crystal; symmetry; case; functional; result
Hg4Ra5As2; P-3m1; -; r2SCAN+D4; magnetic moment 0.00 μB per atom
ZnMgO2; Pbam; -; DFT-r2SCAN; magnetic moment 0.00 μB per atom
GaInSeS; R3m; -; r2SCAN+rVV10; magnetic moment 0.00 μB per atom
Ta2Nb4AuBi; Cmcm; -; DFT-r2SCAN; formation energy -0.02 eV/atom
Si9N11; P6/m; -; DFT-r2SCAN; magnetic moment 0.00 μB per atom
V5B2HS; I4/mcm; (001) surface; DFT-r2SCAN; surface energy 1.84 J m⁻²
Zn8Cu16Ge7SiS32; P1; no spin; r2SCANh; density 4.35 g/cm³
ZnCdAgTe3; P-3m1; (10-12) surface; r2SCAN+rVV10; workfunction 5.11 eV